Computed values

wurtzite Al0.75Sc0.25N doped with Si (6.25% of cation sites), charge-compensated by cation vacancies (2.08% of cation sites), (0001) thin film under +1% biaxial strain, one quasirandom Al32Sc12Si3N48 supercell, monodomain state by r2SCAN (remark: the same calculation in r2SCAN+rVV10 missed its lab check) -> effective piezoelectric coefficient d33,f of a clamped film along the film normal 11.00 pm/V
lithium aluminide (space group #227), Li_i by r²SCAN + transition-state theory with r²SCAN vibrations (remark: this method missed its lab check on diffusion in compounds; the barrier is too low for transition-state theory) -> lg D of the migrating defect, D in cm² s⁻¹, 300 °C -3.8
a-In-Ga-Zn-O (In:Ga:Zn = 1:1:4) containing an O_i defect, at a site where it rests at charge 0 as a peroxide ion, with O bonded to Zn at 1.94 Å, Zn at 1.94 Å, In at 2.54 Å, and O bonded to In at 2.12 Å, Zn at 2.21 Å by HSE06 (relaxed in HSE06) (remark: a learned potential made the glass; not checked against measurements, and a related check on crystals missed; the RPA puts such levels lower in energy; one site in one model) -> (0/2−) level's depth below the conduction band minimum 1.00 eV
AlMe2Cl adsorbed on Pt(111), with a quarter layer of O in fcc hollows (2×2), coverage 0.94 per nm², reacted: split into AlCH3Cl (on O and Pt) and CH3 (on O), 1 Al-C bond opened by vdW-DF2 (remark: not checked against measurements; counts from the monomer, though the vapour can be largely dimers; other products may be lower) -> reactive adsorption energy E_ads vs. gas-phase adsorbate (more negative = stronger binding) -2.59 eV
m-hafnia, Y_Hf–C_O center, charge 0, at a 3-fold site of O, C1 symmetry, local vibrational mode: the only one by r2SCAN (remark: its lab check passed, but had no case like this) -> ¹²C→¹³C isotope shift of the harmonic frequency for the defect's C atom -24.2 cm^-1, change in harmonic vibrational frequency on ¹⁸O labelling of one ¹⁶O lying 1.48 Å from the C of the defect -9.5 cm^-1
CNH adsorbed on the Si/Ti termination of Ti5Si3(0001) by r²SCAN+rVV10//rev-vdW-DF2 (remark: the same calculation in rev-vdW-DF2 missed its lab check; run without spin, with rev-vdW-DF2's change with spin added; the program warned about an electronic state) -> formation energy relative to CH4(g), NH3(g) and H2(g) 0.33 eV
a-In–Ga–Zn–O with cation ratio In:Ga:Zn = 4:2:3, Ga atom (bonded to 4 O; 3.99 Å from the defect) at an O vacancy holding two H (charge +2; as one H on metal and a hydroxyl; the missing O was bonded to 3 In; nearest metals In at 2.0 Å, In at 2.2 Å, In at 2.2 Å, Ga at 3.0 Å and Zn at 3.1 Å) by r2SCAN (remark: not checked against measurements; a learned potential made the glass; without the cell's charged background, about 0.2 eV higher per unit of positive charge; with the core hole its sign may differ) -> initial-state Ga 1s core-level binding energy shift relative to the Ga average in the defect-free film 0.40 eV, ΔEB(Ga 1s, initial state) with respect to the same site in the defect-free cell 0.30 eV
InGaZnO4 (amorphous, low density, 5.24 g/cm³), Ga atom (neighbours O at 1.82, 1.83, 1.87 and 1.97 Å; nearest metal Ga at 2.98 Å; 4.3 Å from the defect) at an O vacancy (charge +1; the missing O was bonded to 1 In and 3 Zn; nearest metals In at 1.9 Å, Zn at 2.3 Å, Zn at 2.3 Å, Zn at 2.5 Å and Ga at 3.8 Å) by r2SCAN (remark: a learned potential made the glass; this form is never the stable one in HSE06) -> s-like net spin within the atom's PAW radius 0.003 electrons, spin-up minus spin-down p occupancy of the atom's PAW sphere 0.001 electrons, net spin of d character in the atom's projector augmented-wave sphere 0.001 electrons
C2 Ni1 Sc1 (space group #129), after r2SCAN structural relaxation by r²SCAN + Boltzmann transport with a constant mean free path (remark: this method missed its lab check; the mean Hall coefficient's sign depends on the scattering that is assumed) -> low-field Hall coefficient R0 for H ∥ a at T = 295 K -0.015 ×10⁻¹⁰ m³/C, ordinary part of the weak-field Hall coefficient at 295 K for H//c (RH < 0 if electron-like) 0.487 ×10⁻¹⁰ m³/C, orientation-averaged normal Hall coefficient at 295 K (low field, negative for n-type conduction) 0.153 ×10⁻¹⁰ m³/C
amorphous Ga-Zn oxide (Ga:Zn = 2:1), O atom (bonded to 3 Ga; 3.22 Å from the defect) at an O vacancy (charge +2; the missing O was bonded to 2 Ga and 1 Zn; nearest metals Zn at 2.6 Å, Ga at 2.9 Å, Ga at 3.0 Å, Ga at 3.1 Å and Ga at 3.2 Å) by HSE06 on r²SCAN geometries (remark: such values missed their lab check; a learned potential made the glass) -> nuclear quadrupole coupling constant C_Q of ¹⁷O 5.99 MHz
AlN (wurtzite), Ca content 8.33% and Hf content 8.33% of cation sites, (0001) thin film under +2% biaxial strain, one quasirandom Al40Ca4Hf4N48 supercell, monodomain state by PBEsol (remark: not checked against measurements) -> C11 287 GPa, C12 117 GPa, C13 112 GPa, C33 217 GPa, C44 103 GPa
neutral Kr atom interacting with a neutral Mo atom in vacuum, lowest electronic state found, classical scattering, repulsive part of the potential, vs. center-of-mass energy by scalar-relativistic ωB97M-V (remark: not checked against measurements) -> σm at 100 eV 4.91 Å², σm at 300 eV 3.05 Å², σm at 1000 eV 1.61 Å², σm at 3000 eV 0.842 Å²